Computed values

The initial uptake of tetrakis(dimethylamido)hafnium with no inhibitor on pair of bare Mo(110) and, as its reference, amorphous HfO₂ with 6.7 OH/nm² (precursor at 10 Pa) was studied in transition-state theory on rev-vdW-DF2//r2SCAN+rVV10 (no better than guessing on published processes) (remark: this method missed its lab check on sticking probabilities; first steps on ideal surfaces, not a film's selectivity; one patch of a glass that a learned potential made; this approach missed its lab check on selectivity; uptake on Mo(110) may be too high), where its log10 of the uptake rate on Mo(110) over that on HfO2 (150 °C) equals 0.0, its log10 of the uptake rate on Mo(110) over that on HfO2 (250 °C) equals 0.0 and its log10 of the uptake rate on Mo(110) over that on HfO2 (350 °C) equals 0.2.